Ni5GaAs (space group P4/mmm) was studied in PBEsol+DMFT, where its largest long-lived d-shell local moment in the paramagnetic state equals 0.038 μ_B, its largest instantaneous d-shell moment m_inst equals 1.000 μ_B and its quasiparticle mass enhancement equals 1.367.
FePtPdMn (space group #119) was studied in PBEsol+DMFT, where its largest long-lived d-shell local moment in the paramagnetic state equals 3.756 μ_B and its largest instantaneous d-shell moment m_inst equals 3.885 μ_B.
Within PBEsol+DMFT, Nb2Al (space group I4/mmm) is found to have a largest long-lived d-shell local moment in the paramagnetic state of 0.164 μ_B, a largest instantaneous d-shell moment m_inst of 1.748 μ_B and a quasiparticle mass enhancement of 1.120.
ZnMn₄Se₂Te₃ (space group #119) was studied in PBEsol+DMFT, where its largest long-lived d-shell local moment in the paramagnetic state equals 4.815 μ_B and its largest instantaneous d-shell moment m_inst equals 4.834 μ_B.
Within PBEsol+DMFT, LaNiSn₂ (space group #63) is found to have a largest long-lived d-shell local moment in the paramagnetic state of 0.057 μ_B, a largest instantaneous d-shell moment m_inst of 0.953 μ_B and a quasiparticle mass enhancement of 1.125.
CoAu₅In₂Bi₂ (space group #156) was studied in PBEsol+DMFT, where its largest long-lived d-shell local moment in the paramagnetic state equals 0.407 μ_B, its largest instantaneous d-shell moment m_inst equals 1.448 μ_B and its quasiparticle mass enhancement equals 1.330.
Mn₄SSe₃ (space group #38) was studied in PBEsol+DMFT (remark: not the ground state), where its largest long-lived d-shell local moment in the paramagnetic state equals 4.818 μ_B and its largest instantaneous d-shell moment m_inst equals 4.836 μ_B.
MnCo4Ga5 (space group P4/mmm) was studied in PBEsol+DMFT, where its largest long-lived d-shell local moment in the paramagnetic state equals 2.382 μ_B and its largest instantaneous d-shell moment m_inst equals 2.864 μ_B.
Mn₇S₂Te₅ (space group #160) (at the lattice parameters of Zn₇S₂Te₅) was studied in PBEsol+DMFT, where its largest long-lived d-shell local moment in the paramagnetic state equals 4.775 μ_B and its largest instantaneous d-shell moment m_inst equals 4.799 μ_B.
Within PBEsol+DMFT, CdIrNiGa (space group F-43m) is found to have a largest long-lived d-shell local moment in the paramagnetic state of 0.107 μ_B, a largest instantaneous d-shell moment m_inst of 0.947 μ_B and a quasiparticle mass enhancement of 1.251.
Within PBEsol+DMFT, CoAlGe (space group #119) is found to have a largest long-lived d-shell local moment in the paramagnetic state of 0.136 μ_B, a largest instantaneous d-shell moment m_inst of 1.311 μ_B and a quasiparticle mass enhancement of 1.244.
Within PBEsol+DMFT, Mn₅Hg (space group #65) is found to have a largest long-lived d-shell local moment in the paramagnetic state of 3.254 μ_B and a largest instantaneous d-shell moment m_inst of 3.466 μ_B.
Within PBEsol+DMFT, HfNbSe2Te2 (space group C2/m) (+0.5% biaxial strain in the (100) plane) is found to have a largest long-lived d-shell local moment in the paramagnetic state of 0.286 μ_B, a largest instantaneous d-shell moment m_inst of 1.759 μ_B and a quasiparticle mass enhancement of 1.153.
ZrNbMn₂Ge₂ (space group #99) (at the lattice parameters of ZrNbV₂Ge₂) was studied in PBEsol+DMFT, where its largest long-lived d-shell local moment in the paramagnetic state equals 2.575 μ_B and its largest instantaneous d-shell moment m_inst equals 3.024 μ_B.
Rb₂NbBr₂I₄ (space group #12) (uniaxially strained by +0.5% along [100]) was studied in PBEsol+DMFT, where its largest long-lived d-shell local moment in the paramagnetic state equals 0.990 μ_B and its largest instantaneous d-shell moment m_inst equals 1.725 μ_B.
Within PBEsol+DMFT, La₄CuO₇ (space group #12) (external pressure of 10 GPa) is found to have a largest long-lived d-shell local moment in the paramagnetic state of 0.100 μ_B, a largest instantaneous d-shell moment m_inst of 0.751 μ_B and a quasiparticle mass enhancement of 1.432.